First-principles data

Crystal	Symmetry	Case	Method	Remark	Result
In1 Ni2 Sn1	Pmm2, orthorhombic	neutral Ni-on-Sn antisite defect (site 2 of 3), 24-atom cell	DFT-PBEsol	-	electronic density of states near the Fermi level (within about 0.4 eV) 0.699 states/eV per atom; degree of spin polarisation around EF -18.43 %; net spin magnetization integrated over the cell 1.296 μ_B; largest local spin magnetic moment μ_spin 0.756 μ_B
Rb4IrO4	I4/m	(100) surface, 4.1 Å film	r2SCAN+D3(BJ)-ATM	not the ground state	largest local spin magnetic moment μ_spin 1.321 μ_B
Sr2YO3	C2/m	-	MACE-MPA-0 (machine-learned potential)	-	volume 16.8 A^3/atom
andalusite (Al2SiO5)	-	Cr-for-Al substitution (6-fold site), 1 in 8	DFT-PBEsol	-	net spin magnetization integrated over the cell 3 μ_B; largest local spin magnetic moment μ_spin 2.438 μ_B
Al1 Ni2 Pt6	-	slab cut parallel to the (001) plane, about 8 Å thick (on the ordered crystal's own axes), with Rh for the outermost Pt	DFT-PBEsol	-	⟨dNN⟩ 2.527 Å; geometric thickness (center to center of the outermost atoms) 6.305 Å; distance from a substituent to the closest unsubstituted atom of the slab 2.483 Å
β-HgS	-	Zr-for-Hg substitution, 1 in 16	DFT-HSE06	doubtful: it includes the strain energy of another functional's geometry	substitution energy -1.89 eV
Mg3Zn3Ga2	Cmcm	-	DFT-r2SCAN	-	theoretical VBM–CBM gap 0.00 eV
Nb5 W3	P4/mmm, tetragonal	-	PET-OMat-S (machine-learned potential)	-	formation energy per atom -0.01 eV/atom
(100)-oriented Fe2 La1 N1 P1 surface	Cmcm, orthorhombic	7.5 Å film	AM05	doubtful: it includes the strain energy of another functional's geometry	surface energy per unit area 2.03 J m⁻²
Ba2 Cu1 O6 Te1	I4/mmm, tetragonal	-	DFT-PBEsol	doubtful: the moment doesn't fit the electron count, so bands are partly filled on this k-mesh	electronic density of states near the Fermi level (within about 0.4 eV) 0.243 states/eV per atom; largest local spin magnetic moment μ_spin 0.583 μ_B
Bi1 In1 Sb2 Te6	Pm, monoclinic	2D sheet, 1 layer	r2SCAN+D3(BJ)	doubtful	ionization potential 5.17 eV
(100)-oriented Ag2 Ba1 Ga1 Ge1 surface	P4/nmm, tetragonal	9.1 Å film	DFT-HSE06	doubtful: it includes the strain energy of another functional's geometry	surface energy per unit area 0.76 J m⁻²